[r2SCAN] rhombohedral YGe3 (space group R-3m, #166): atomic volume = 22.2 Å3/atom
[r2SCANh] monoclinic Cu6Cd6Al5GeS18 (space group Pm, #6): calculated band gap Eg = 0.76 eV
[HSE06] bismuthinite (Bi2S3) (space group Pnma): calculated minimum direct energy gap = 2.00 eV [lab value: Bi2S3 (Pnma): smallest direct gap 1.7 eV (electrodeposited film)]
[r2SCAN] trigonal Al5GeSe4 (space group P-3m1, #164): B0 = 23 GPa
[r2SCAN] orthorhombic BaCuSi (space group Pnma, #62): density of states at the Fermi level = 0.495 per eV per atom
[r2SCAN] rhombohedral Na2Th8(CN2)5N8 (space group R-3m, #166): atomic volume = 16.2 Å3/atom
[QSGW with the vertex] monoclinic ZnH(OH) (space group P21, #4): bandgap Eg (QSGW + vertex) = 6.86 eV, Eg^dir (QSGW + vertex) = 6.86 eV
[r2SCAN] rhombohedral NaZr2TaC2O2 (space group R-3m, #166), (0001) surface: E_vac − EF = 2.60 eV
[HSE06] HgSc2F6 (space group Fd-3m): calculated band gap Eg = 4.46 eV
[r2SCAN] ReTc3O (space group P-3m1), (0001) surface: surface energy γ = 0.04 J m-2
[r2SCAN] TlCa2Mo2ReO12 (space group C2/c): enthalpy of formation = -2.37 eV per atom
[r2SCAN+rVV10] Ag3AlSb2S6 (space group R-3), (11-23) surface: surface energy γ = 0.45 J m-2